orthorhombic Ca2H5Pd [No. 71] was studied in r2SCAN+rVV10, from the Fermi surface, where its ⟨ωp⟩ equals 3.91 eV.

Within r2SCAN+rVV10, from the Fermi surface, hexagonal BCl2Hf2 [No. 194] is found to have a ⟨ωp⟩ of 2.93 eV.

rhombohedral PbS4Ta2 [No. 166] was studied in r2SCAN, from the Fermi surface, where its ⟨ωp⟩ equals 4.09 eV.

Within r2SCAN, from the Fermi surface, orthorhombic AsTc [No. 62] is found to have a ⟨ωp⟩ of 3.13 eV.

Within r2SCAN+rVV10, from the Fermi surface, Au4Zn3Bi2 [I4/mmm] is found to have a ⟨ωp⟩ of 5.48 eV.

Within r2SCAN, from the Fermi surface, rhombohedral Ba4P3Pd3Si2 [No. 146] is found to have a ⟨ωp⟩ of 1.67 eV.

Within r2SCAN+rVV10, from the Fermi surface, orthorhombic BrTe2W [No. 59] is found to have a ⟨ωp⟩ of 2.81 eV.

Lu2Y2ThIn3 [Cmcm] was studied in r2SCAN, from the Fermi surface, where its ⟨ωp⟩ equals 1.79 eV.

Within r2SCAN+rVV10, from the Fermi surface, rhombohedral Rb3Se8Zr4 [No. 160] is found to have a ⟨ωp⟩ of 3.01 eV.

Within r2SCAN, from the Fermi surface, monoclinic SeTeTi [No. 11] is found to have a ⟨ωp⟩ of 1.63 eV.

Within r2SCAN, from the Fermi surface, hexagonal C2InNb2Ta [No. 194] is found to have a ⟨ωp⟩ of 2.27 eV.

hexagonal Hf2InN [No. 194] was studied in r2SCAN+rVV10, from the Fermi surface, where its ⟨ωp⟩ equals 4.08 eV.

Within r2SCAN, from the Fermi surface, orthorhombic Ba3Ge3Sr2 [No. 63] is found to have a ⟨ωp⟩ of 0.69 eV.

Within r2SCAN+rVV10, from the Fermi surface, monoclinic B2La4N7Y2 [No. 12] is found to have a ⟨ωp⟩ of 1.65 eV.

trigonal BIr3Ru [No. 156] was studied in r2SCAN, from the Fermi surface, where its ⟨ωp⟩ equals 6.92 eV.

Within r2SCAN+rVV10, from the Fermi surface, orthorhombic AgBi2K4Sn [No. 28] is found to have a ⟨ωp⟩ of 2.04 eV.

Within r2SCAN, from the Fermi surface, MgNiGa2 [Cmcm] is found to have a ⟨ωp⟩ of 5.86 eV.

Within r2SCAN+rVV10, from the Fermi surface, hexagonal Ni7Si4Sr3 [No. 194] is found to have a ⟨ωp⟩ of 5.11 eV.

triclinic NaSe9W3 [No. 1] was studied in r2SCAN+rVV10, from the Fermi surface, where its ⟨ωp⟩ equals 1.73 eV.

Within r2SCAN+rVV10, from the Fermi surface, La2Cu2Br [P-6m2] is found to have a ⟨ωp⟩ of 2.59 eV.

tetragonal ordered K0.5Na0.5Bi [No. 123] was studied in r2SCAN+rVV10, from the Fermi surface, where its ⟨ωp⟩ equals 6.67 eV.

Within r2SCAN, from the Fermi surface, tetragonal Be12Ti is found to have a ⟨ωp⟩ of 5.16 eV.

Y7Sc3Ge6 [P-62m] was studied in PBE, from the Fermi surface, where its ⟨ωp⟩ equals 1.55 eV.

trigonal HPd [No. 156] was studied in r2SCAN, from the Fermi surface, where its ⟨ωp⟩ equals 6.59 eV.